Simulation summary

MACE-MPA-0 (machine-learned potential) gives MoNbN₂ (space group P3̄m1, trigonal) a C44 of 151.2 GPa.